Calculated properties

The (110) surface of AgInSeS (Cc) (ending in S over In, S and In, from the bulk band edges) was studied in r2SCAN+rVV10, where its electron affinity equals 5.36 eV.
Within HSE06, the (110) TeO2 surface (C2/c, No. 15) (O termination above Te, from the bulk band edges) is found to have an electron affinity of 2.49 eV.
Within HSE06, the (010) Ba2CaPd3O6 surface (Fmmm, No. 69) (a half-occupied layer of Ba termination above Ba, from the bulk band edges) is found to have an electron affinity of -0.43 eV.
the (021) C12H10MgO5S surface (C2/c, No. 15) (2 H termination above a half-occupied layer of H2O2 and C2HO, from the bulk band edges) was studied in r2SCAN+rVV10, where its electron affinity equals 2.43 eV.
Within r2SCAN, the (100) MgZnS2 surface (Pmc2_1, No. 26) (MgS termination above ZnS, from the bulk band edges) is found to have an electron affinity of 2.86 eV.
the (100) C6H6Cl2FeN2S2 surface (C2/c, No. 15) (H termination above C, from the bulk band edges) was studied in HSE06, where its electron affinity equals 1.15 eV.
The (101) surface of BaSrMnSe3 (Pnma) (ending in Sr over 2 Se and BaSe, from the bulk band edges) was studied in HSE06, where its electron affinity equals 1.34 eV.
Within HSE06, the (100) SnB4S7 surface (Pmn2_1, No. 31) (a half-occupied layer of SnS termination above BS2, from the bulk band edges) is found to have an electron affinity of 2.78 eV.
Within HSE06, the (011) Na2CrO4·4H2O surface (P2_1/c, No. 14) (H termination above a half-occupied layer of O, a half-occupied layer of O, H, NaH2 and OH2, from the bulk band edges) is found to have an electron affinity of 3.30 eV.
Within r2SCAN, the (110) LiZnN surface (F-43m, No. 216) (LiZnN termination above LiZnN, from the bulk band edges) is found to have an electron affinity of 2.78 eV.
Within r2SCAN, the (100) BaCaGa4O8 surface (Imm2, No. 44) (O termination above Ga2O2, from the bulk band edges) is found to have an electron affinity of 3.20 eV.
Within r2SCAN+rVV10, the (001) TlCl2 surface (I4_1/a, No. 88) (Cl termination above Tl, from the bulk band edges) is found to have an electron affinity of 5.28 eV.